Simulation summary

Formula  Space group  experimental value  Theory  Remark  Result
ordered InSe₀.₅S₀.₅  P6₃mc  -  rVV10  without LO-TO splitting  highest zone-center phonon 256 cm⁻¹
tetragonal SnO  -  formation enthalpy -68.4 kcal/mol, or -1.48 eV/atom (single crystal, 298 K)  rev-vdW-DF2  doubtful: it includes the strain energy of another functional's geometry  formation energy -1.49 eV per atom